Formula & Case & Method & Remark & +1/-1 trap level above the silicon valence band edge [eV] \\
\hline
regular Si-Si bond with added F near the interface of nitrided SiO2 on Si(001) & at a depth of 1.2 Å in the Si from interface 1 & DFT-r2SCAN & one site in one model; the same calculation in HSE06 missed its lab check & 0.60 \\